Simulation summary

Task: estimate the the study of adsorption in HSE06+D4 (starting from r²SCAN+rVV10's structures) result for the (010) surface of TlSbSeS (P-1) (slab: large) (remark: at this coverage).
Answer: hydrogen adsorption energy E_ads at the HSE06-D4 level 0.96 eV

Task: estimate the DFT-HSE06 result for Sr3La4O9 (Cc).
Answer: computed minimum direct band gap 5.36 eV, crystal density 6.14 g cm⁻³ and formation energy with respect to competing phases 59 meV atom⁻¹

Q: What does DFT-r2SCAN give for monoclinic BiSc6Se3 (P2_1/m, #11)?
A: The K_0 is 68 GPa.

Q: What does the study of a defect in DD-RSH-CAM (with r²SCAN's lattice and size correction) give for an indium-for-germanium substitution (In_{Ge}) in tetragonal ordered BeGe0.5Si0.5N2 (I-4, #82)?
A: The donor level below the CBM (DD-RSH-CAM) is 4.85 eV, the DD-RSH-CAM acceptor ionisation energy of the defect, measured from the valence band edge is 1.23 eV and the distance of the deepest charge transition level from the closer band edge, calculated with DD-RSH-CAM is 1.23 eV.

Task: estimate the r²SCAN+rVV10 result for the (001) surface of orthorhombic Sc2PtSi (Amm2, #38).
Answer: γ_surf 1.4 J m-2

Task: estimate the DFT-r2SCAN result for the (01-12) surface of rhombohedral Sc8Sb4S3 (R-3m, #166).
Answer: γ_surf 0.6 J m-2

Task: estimate the DFT-r2SCAN result for cubic DyEr6S8 (Fm-3m, #225).
Answer: K_0 93 GPa

Task: estimate the DFT-r2SCAN result for orthorhombic Er6Ni12Al18N (Cmmm, #65) (no spin).
Answer: crystal density 6.57 g cm⁻³ and density of states at the Fermi level 0.388 per eV per atom

Task: estimate the DFT-r2SCAN result for tetragonal Fe47GaGe16 (I4/mmm, #139).
Answer: maximum local magnetic moment 2.76 μ_B, μ_0M 1.81 T, absolute spin polarisation at the Fermi level 2 % and FM stabilisation energy against the most favourable competing order 65 meV per magnetic atom

Task: estimate the DFT-r2SCAN result for monoclinic Gd5Ru2O12 (C2/m, #12).
Answer: cell volume per atom 14 Å3/atom

Task: estimate the DFT-r2SCAN result for orthorhombic Rb4Ag12Al8Cl (Imm2, #44) (no spin).
Answer: ΔE_f -0.2 eV atom⁻¹

Q: What does r²SCAN+rVV10 give for the (201) surface of orthorhombic La3CuSn2 (Pnma, #62)?
A: The γ_surf is 1.0 J m-2.

Task: estimate the DFT-HSE06 result for smithsonite (zinc carbonate) (R-3c, #167).
Answer: computed E_gap 5.8 eV

Task: estimate the DFT-r2SCAN result for trigonal cerium oxyselenide (P-3m1, #164).
Answer: cell volume per atom 20 Å3/atom

Task: estimate the DFT-r2SCAN result for VRh4Pt4 (I4/mmm).
Answer: ΔE_f -0.3 eV atom⁻¹

Q: What does DFT-r2SCAN give for LiIrZn2 (Fm-3m)?
A: The ΔE_f is -0.4 eV atom⁻¹.